First-principles data

HSE predicts that 1T-SnSe2 in P-3m1 has a theoretical minimum direct band gap of 1.867 eV and a median photon energy hν for optical transitions of 4.728 eV. Measurements on it find a smallest direct gap of 1.62 eV (CdI2 type, single crystal, 300 K, forbidden direct transitions, optical absorption edge).